DFT results

formula, case, theory, remark, result
Ru(acac)3 adsorbed on Al-terminated RuAl(100) precovered with 1.2 acac per nm², "1.61 nm² cell, acac: acetylacetonate", rev-vdW-DF2, -, "shortest C-Al distance (adsorbate C, surface Al) 2.19 Å; shortest O-Al distance (adsorbate O, surface Al) 1.84 Å; longest carbon-carbon bond length in the adsorbate 1.52 Å; longest Ru-O bond length in the adsorbate 2.33 Å; longest C-O bond length in the adsorbate 1.45 Å"
CCCCC adsorbed on Al-terminated theta-CuAl2(001), -, rev-vdW-DF2, the surface itself rearranges, "shortest C-Al distance (adsorbate C, surface Al) 2.01 Å; longest carbon-carbon bond length in the adsorbate 1.33 Å"